First-principles data

Within DFT-r2SCAN, BaWCu2 [P-3m1] (remark: the magnetic order is undecided) is found to have a magnetic moment per atom of 0.0 μ_B/atom.
Sn3NbTe5 [P3] was studied in r2SCAN+rVV10 (remark: the magnetic order is undecided), where its magnetic moment per atom equals 0.0 μ_B/atom.
Within r2SCAN+rVV10, MgAl2SbAsSe4 [P3m1] is found to have a magnetic moment per atom of 0.0 μ_B/atom.
Within r2SCAN+rVV10, CuAu5Se3 [P4/nmm] is found to have a magnetic moment per atom of 0.0 μ_B/atom.
HfInPo [P-3m1] was studied in r2SCAN+rVV10, where its magnetic moment per atom equals 0.0 μ_B/atom.
Within DFT-r2SCAN, Mn3CoIr4 [P-3m1] is found to have a magnetic moment per atom of 0.0 μ_B/atom.
Cu3GaO6 [R3] was studied in DFT-r2SCAN, where its magnetic moment per atom equals 0.2 μ_B/atom.
Hf2Mn3SiH3 [R3m] was studied in DFT-r2SCAN, where its magnetic moment per atom equals 0.0 μ_B/atom.
Sc2Cr3S12 [C2/m] was studied in DFT-r2SCAN, where its magnetic moment per atom equals 0.0 μ_B/atom.
BaNi9 [P-3] was studied in DFT-r2SCAN (remark: the magnetic order is undecided), where its magnetic moment per atom equals 0.6 μ_B/atom.
Pb2ZrO5 [P21/m] was studied in r2SCAN+rVV10, where its magnetic moment per atom equals 0.0 μ_B/atom.
W2As2O9 [Pmn21] was studied in r2SCAN+rVV10, where its magnetic moment per atom equals 0.0 μ_B/atom.
CaRu2Se5 [Pmn21] was studied in DFT-r2SCAN, where its magnetic moment per atom equals 0.0 μ_B/atom.
Within r2SCAN+rVV10, NiAuTe [Cc] is found to have a magnetic moment per atom of 0.0 μ_B/atom.
CoAl2Mo8S20 [P-3m1] was studied in DFT-PBEsol, where its magnetic moment per atom equals 0.0 μ_B/atom.
ScNbGa [P4/nmm] was studied in DFT-r2SCAN, where its magnetic moment per atom equals 0.0 μ_B/atom.